Computed values

Fe3Al [Fm-3m] by DFT (LDA) → density of states within about 0.2 eV of the Fermi level 0.892 states/eV per atom, mean Fermi velocity 2.491 10⁵ m/s, spin polarisation near the Fermi level -47.69 %, largest spin moment on one atom 2.383 μB; vs experiment: ordered moment 1.46 μB (for Fe, Fe II site, average)
Be2RuPt [P4/mmm], at 4 GPa by DFT-PBE → density of states within about 0.2 eV of the Fermi level 0.580 states/eV per atom, mean Fermi velocity 5.046 10⁵ m/s
VCo3N [Pm-3m], +0.5% biaxial strain parallel to (001) by DFT-PBE → density of states within about 0.2 eV of the Fermi level 1.082 states/eV per atom, spin polarisation near the Fermi level 37.77 %, largest spin moment on one atom 1.212 μB, energy relative to the unstrained cell 0.646 meV/atom, mean in-plane stress, positive in tension 2.216 GPa
CaCu5-type GdCo5, -4.5% strain applied along the [0001] axis by WC → density of states within about 0.2 eV of the Fermi level 1.688 states/eV per atom, spin polarisation near the Fermi level -75.62 %, largest spin moment on one atom 6.777 μB
Nb2Cd3Bi4 [P-43m] by DFT-PBEsol → density of states within about 0.2 eV of the Fermi level 0.811 states/eV per atom
Si3CGe2 [P3m1], -4.5% biaxial strain in the (0001) plane by DFT-r2SCAN → density of states within about 0.2 eV of the Fermi level 0.223 states/eV per atom
AlB3N2As2 [P3m1], at 1 GPa by MS2 → density of states within about 0.2 eV of the Fermi level 0.147 states/eV per atom
ordered NiGe0.5Si0.5 [Pmn21], +2% strain applied along the [010] axis by MS2 → density of states within about 0.2 eV of the Fermi level 0.293 states/eV per atom
MnFePd6 [P4/mmm], in the MnFeNi6 lattice by DFT-PBE → density of states within about 0.2 eV of the Fermi level 0.640 states/eV per atom, spin polarisation near the Fermi level -4.66 %, largest spin moment on one atom 3.459 μB
LuIr2Si2 [I4/mmm], in the LaIr2Si2 lattice by DFT-PBE → density of states within about 0.2 eV of the Fermi level 0.320 states/eV per atom
ordered Cd1.5Zn1.5CSe [Cmm2] by DFT-PBE (remark: doubtful) → density of states within about 0.2 eV of the Fermi level 0.037 states/eV per atom
Zr3TiN4 [P4/mmm], +0.75% biaxial strain in the (001) plane by LDA (VWN) → density of states within about 0.2 eV of the Fermi level 0.381 states/eV per atom
ordered Hg3P0.5As0.5 [P-6m2] by PBE+D3(BJ) → density of states within about 0.2 eV of the Fermi level 0.441 states/eV per atom
Ba2TiReO6 [Fm-3m], on the lattice of Sr2TiReO6 by DFT-PBEsol → density of states within about 0.2 eV of the Fermi level 0.406 states/eV per atom
AuSbTe2 [R3m] by DFT-PBEsol → density of states within about 0.2 eV of the Fermi level 0.614 states/eV per atom
TiTaSiGe [Cm], +5.4% shear deformation between [001] and [010] by DFT-PBE → density of states within about 0.2 eV of the Fermi level 0.498 states/eV per atom, mean Fermi velocity 4.330 10⁵ m/s, energy relative to the unstrained cell 7.967 meV/atom, shear stress 2.904 GPa
RhCuAl4 [P4/mmm] by DFT-PBEsol → density of states within about 0.2 eV of the Fermi level 0.465 states/eV per atom
Mg3Au [P63/mmc], (0001) in-plane biaxial strain of +1.6%, no out-of-plane cell relaxation by DFT-PBE → density of states within about 0.2 eV of the Fermi level 0.321 states/eV per atom, energy relative to the unstrained cell 4.828 meV/atom, mean in-plane stress, positive in tension 2.258 GPa
IrNi3Ge2Si2 [Pm] by DFT-PBE → density of states within about 0.2 eV of the Fermi level 0.296 states/eV per atom
bcc Nb by PBE+rVV10L → density of states within about 0.2 eV of the Fermi level 1.555 states/eV per atom, mean Fermi velocity 5.489 10⁵ m/s
GaVCGe [P3m1] by DFT-PBE → density of states within about 0.2 eV of the Fermi level 0.595 states/eV per atom, spin polarisation near the Fermi level -17.57 %, largest spin moment on one atom 1.423 μB
Ru7Ni3 [Amm2] by DFT-r2SCAN → density of states within about 0.2 eV of the Fermi level 1.050 states/eV per atom
rhombohedral Sb, -2% biaxial strain parallel to (0001) by PBE+D3(BJ) (remark: doubtful) → density of states within about 0.2 eV of the Fermi level 0.153 states/eV per atom
ordered Zr0.5Hf0.5WSi2 [Pmm2], at 4 GPa by WC → density of states within about 0.2 eV of the Fermi level 0.343 states/eV per atom
orthorhombic NiSi [Pnma], at 5 GPa by DFT-PBE → density of states within about 0.2 eV of the Fermi level 0.271 states/eV per atom
RuRhNiAl3 [P4mm] by DFT (LDA) → density of states within about 0.2 eV of the Fermi level 0.281 states/eV per atom
CuInO2 [P4mm] by SCAN → density of states within about 0.2 eV of the Fermi level 0.351 states/eV per atom, mean Fermi velocity 5.076 10⁵ m/s
Pd3Pt5 [I4/mmm] by DFT (LDA) → density of states within about 0.2 eV of the Fermi level 1.914 states/eV per atom
rock-salt InAs [Fm-3m], +1.6% biaxial strain in the (111) plane, other dimensions held by DFT-r2SCAN → density of states within about 0.2 eV of the Fermi level 0.561 states/eV per atom, mean Fermi velocity 7.807 10⁵ m/s, energy relative to the unstrained cell 5.634 meV/atom, mean in-plane stress, positive in tension 2.298 GPa
Ga4Bi3P [P-43m] by RPBE (remark: doubtful) → density of states within about 0.2 eV of the Fermi level 0.075 states/eV per atom
ZrMoS4 [P-6m2], -2.4% biaxial strain parallel to (0001) by DFT (LDA) (remark: doubtful) → density of states within about 0.2 eV of the Fermi level 0.167 states/eV per atom
ZrTiSi4 [Amm2] by MS2 → density of states within about 0.2 eV of the Fermi level 0.213 states/eV per atom